DFT results

- clean GaN:Sc (10-10) (one Sc on the closest like outermost-layer site not bonded to the site of interest), reaction NH3(g) → NH2* + H* (dissociative adsorption; NH2 goes to the Ga atom and H to the N atom) at two bonded surface atoms (bare Ga and bare N), 1.32 nm² surface cell: transition-state theory on RPBE//r2SCAN+rVV10 (remark: r2SCAN+rVV10 missed its lab check on barriers; the adsorbed state is at another site) log10 of the rate constant in s⁻¹ from the adsorbed state at 700 °C 9.3, log10 of the rate constant in s⁻¹ from the adsorbed state at 900 °C 10.0, log10 of the rate constant in s⁻¹ from the adsorbed state at 1100 °C 10.5